| crystal | space group | case | functional | electron effective mass [m_e] |
|---|---|---|---|---|
| platinum dioxide | - | 2D slab | PBEsol | 1.53 |
| LaAlO3 | Imma | -1% uniaxial strain along [001] | PBEsol | 0.61 |
| rhombohedral Mg2Cd3Te5 | R3m, no. 160 | +2% uniaxial strain along [0001], other dimensions held | PBEsol | 0.09 |
| monoclinic Ge2SiN4 | Pm, no. 6 | - | PBE | 0.33 |
| ScTeCl | - | sheet, +2% uniaxial strain along a shortest lattice vector | r2SCAN | 0.87 |
| tetragonal ZrTi3O8 | P-4m2, no. 115 | - | PBEsol | 0.64 |
| Ga8Te3Se3S2 | Cm | - | PBE+D3 | 0.13 |
| tetragonal Hf3ZrO8 | P-4m2, no. 115 | - | PBEsol | 0.90 |
| monoclinic HfTi3O8 | Cm, no. 8 | +2.4% biaxial strain in the (001) plane | PBEsol | 0.73 |
| GePH6F | - | 2D slab | r2SCAN | 0.52 |
| tetragonal SnSi2C3 | I-4m2, no. 119 | +2.4% biaxial strain in the (001) plane, other dimensions held | SCAN | 0.30 |
| trigonal Ga5AlN6 | P31m, no. 157 | -2% uniaxial strain along [11-20] | PBE | 0.19 |